DFT results

The B$_\text{Si}$–H$_\text{i}$ center in α-quartz SiO$_{2}$ (charge 0, C1 symmetry, local vibrational mode: the 7th highest of 7, in a phonon gap) was studied in r2SCAN (remark: its lab check passed, but had no case like this; may lie within the host's longitudinal optical band), where its harmonic vibrational wavenumber equals 907 cm^-1 and its ω$_{harm}$ (defect B: ¹¹B → ¹⁰B) equals 914 cm^-1.
A gain peak (mostly the antisymmetric deformation of CH3 bonded to N; the lower in wavenumber of 2 such) in the infrared difference spectrum (after less before, reacting groups only, field normal to the surface, 20 cm-1 line width) of the step Si-H* + Hf(NEtMe)4 → Si-Hf(NEtMe)3* + HNEtMe on dimerized Si(100) slab (2×1 reconstruction, one terminal H per dimer atom) (supercell cross-section 1.2 nm²) was studied in r²SCAN+rVV10 (remark: the product may have lower forms), where its ω$_{harm}$ equals 1466 cm^-1.
A loss peak (mostly the scissor of NH2 bonded to Si) in the infrared difference spectrum (after less before, reacting groups only, field normal to the surface, 20 cm-1 line width) of the step N-H* + Hf(OMe)4 → N-Hf(OMe)3* + MeOH on β-Si$_{3}$N$_{4}$(0001) with NH$_{2}$ and NH coverages of 6.0 and 6.0 nm⁻² (supercell cross-section 1.5 nm²) was studied in r²SCAN+rVV10 (remark: such values missed their lab check in r2SCAN+rVV10; the product may have lower forms), where its ω$_{harm}$ equals 1532 cm^-1.
C$_\text{i}$ in monoclinic HfO$_{2}$ (charge +4, C1 symmetry, local vibrational mode: the 2nd highest of 4) was studied in RPBE at r²SCAN's lattice (remark: its lab check passed, but had no case like this; the structure may be metastable in r2SCAN), where its harmonic vibrational wavenumber equals 1001 cm^-1.